Calculated properties

r²SCAN+rVV10 run on amorphous Zn65Ga35 oxide (remark: a learned potential made the glass) finished: specific heat capacity in the harmonic approximation at 500 K = 0.572 J/(g K), specific heat capacity in the harmonic approximation at 600 K = 0.589 J/(g K)
r²SCAN+rVV10 run on amorphous silicon-carbon-oxygen-hydrogen (44 at.% Si, 19 at.% C, 7 at.% O and 30 at.% H, density 2.209 g/cm³) (remark: a learned potential made the glass) finished: specific heat capacity in the harmonic approximation at 500 K = 1.13 J/(g K), specific heat capacity in the harmonic approximation at 600 K = 1.21 J/(g K)